DFT results

crystal	system	functional	remark	result
clean Cu(111)	ordered monolayer of the carboxylic acid C13H23F3O2 (R-COOH → RCOO* + ½ H2, R = 12,12,12-trifluorododecyl), packing density 3.64 molecules/nm², 1 per supercell	optB88-vdW on rev-vdW-DF2 geometries	not checked against measurements	reaction energy per molecule (from the uncoated surface and the gas, negative if favourable) -2.03 eV
clean α-Al2O3(0001) surface	ordered monolayer of the carboxylic acid C7H6O2 (R-COOH → RCOO* + H*, R = phenyl, H* on a surface anion), packing density 5.11 molecules/nm², 2 per supercell	rev-vdW-DF2	not checked against measurements	reaction energy per molecule (from the uncoated surface and the gas, negative if favourable) -2.46 eV; reaction energy per area (from the uncoated surface and the gas, negative if favourable) -12.6 eV/nm²